First-principles data

At the DFT-PBEsol level, LiFe6Ge3Si (space group R3m) shows a magnetic moment of 1.0 μ_B/atom.

According to DFT-r2SCAN, F7K2V (space group Pmmn) has a magnetic moment of 0.0 μ_B/atom.

At the rSCAN level, Co (space group Fm-3m) shows a magnetic moment of 1.8 μ_B/atom. Experiment gives it a saturation moment per atom of 1.7 μB (fcc, bulk phase value).

At the rSCAN level, Pr2CuO4 (space group I4/mmm) shows a magnetic moment of 0.5 μ_B/atom.

At the PW91 level, Fe6CoPt (space group P4/mmm) (+1.6% biaxial strain in the (100) plane, other dimensions held) shows a magnetic moment of 2.3 μ_B/atom.

According to MS2, S3SeSnV (space group P3m1) ([1-100] axis strained uniaxially by -3.6%) has a magnetic moment of 0.2 μ_B/atom.

At the DFT-PBE level, La2TiMnO6 (space group Fm-3m) shows a magnetic moment of 0.1 μ_B/atom.

According to DFT-PBEsol, FeNiPt (space group P3m1) ((0001) plane strained biaxially by -2%) has a magnetic moment of 1.2 μ_B/atom.